Calculated properties

Formula; Space group; Case; Theory; Remark; Result; observed
epsilon-gallium monotelluride; -; 2D slab, 1 layer; r2SCAN+D3(BJ); -; "mean distance to the nearest neighbour 2.546 Å; height between the outermost atoms 4.949 Å; lattice constant a 4.068 Å"; -
orthorhombic-I hafnium(IV) oxide (001) surface; Pbca, orthorhombic; 10.1 Å film; vdW-DF-C09; -; electron affinity 3.9 eV; HfO2 (phase not stated): electron affinity 2.7 eV
Hf4Al3; Cmmm, orthorhombic; Ga atom occupying an Al lattice site (Ga_Al), 1 in 12; DFT (PBEsol); -; density of states within about 0.4 eV of the Fermi level 0.482 states/eV per atom; -
dhcp cobalt metal (0001) surface; -; 6.0 Å film; DFT (PBEsol); -; magnetic moment 1.6 μB per atom; -
Na2NiO2; Immm, orthorhombic; neutral Ni vacancy (V_Ni), 35-atom cell, from the pure elements; AM05; doubtful: it includes the strain energy of another functional's geometry; formation energy 2.1 eV; -
InGaN2; P3m1; -; PET-MAD-S 1.6 (machine-learned potential); -; formation energy -0.3 eV per atom; -
NaC (disodium acetylide); I41/acd, tetragonal; (110) surface, 4.8 Å film; DFT (PBEsol); -; ionization energy 4.6 eV; -
Ba2LaTaO6 (010) surface; C2/m, monoclinic; 12.1 Å film; DFT (r2SCAN); -; computed smallest direct gap 2.974 eV; -
Hf2CoAuSn2; R3m; -; DFT (PBEsol); without LO-TO splitting; highest zone-center phonon 254 cm⁻¹; -
In3Al2GaS6; -; 2D slab; DFT (PBEsol); -; formation energy -0.6 eV per atom; -
Ga2TeSe; P3m1; -; PBE+D3; -; formation energy -0.5 eV per atom; -
β-trigermanium tetranitride (0001) surface; -; 6.2 Å film; HSE06@PBE; -; electron affinity 4.9 eV; -
WMoGe2Si2; Amm2; (010) surface, 9.3 Å film; DFT (PBE); -; "mean distance to the nearest neighbour 2.558 Å; distance between the film's outermost nuclei 7.438 Å; shortest distance between two atoms 2.532 Å"; -
GaAlAs2 (11-20) surface; P3m1, trigonal; 12.0 Å film; r2SCAN+D4; -; electron affinity 3.9 eV; -
Ca2SbCl; P3m1, trigonal; -; DFT (PBEsol); -; static dielectric constant 11; -
h-BN-type magnesium monoxide; -; neutral native Mg interstitial (Mg_i), 32-atom cell, Mg-rich; PBE+D3(BJ); doubtful: it includes the strain energy of another functional's geometry; formation energy 5.7 eV; -
corundum-type lutetium sesquisulfide (0001) surface; -; 12.0 Å film; r2SCAN+rVV10; -; ionization energy 7.5 eV; -
ZrCuSiAs; P4/nmm; P substituting for As, 1 in 8; DFT (PBE); -; density of states within about 0.4 eV of the Fermi level 0.196 states/eV per atom; -
NiCu; Pm-3m, cubic; Ge atom occupying a Cu lattice site (Ge_Cu), 25% Ge; DFT (PBEsol); -; "lattice constant a 2.805 Å; mean distance from the doped site to its 8 nearest neighbours 2.429 Å; change in volume per atom 2.146 %"; -
Ca3S2Se (11-20) surface; P-6m2, hexagonal; 4.0 Å film; DFT (PBEsol); -; ionization energy 5.2 eV; -
In3Al2P4As (11-20) surface; R3m, rhombohedral; 6.1 Å film; DFT (LDA); -; surface energy 0.8 J/m²; -
HfPtS4; P2/m, monoclinic; 2D slab, 3 layers; PBE+D3(BJ); -; cleavage energy 0.3 J/m²; -
Ga3AlAsP2Sb; Aem2, orthorhombic; Hg atom occupying an Al lattice site (Hg_Al), 1 in 4; DFT (PBEsol); doubtful; substitution energy 1.4 eV; -
FeNiB2 (010) surface; Amm2, orthorhombic; 8.6 Å film; RPBE; -; "density of states within about 0.2 eV of the Fermi level 0.492 states/eV per atom; spin polarisation near the Fermi level -15.06 %; largest spin moment on one atom 2.071 μB"; -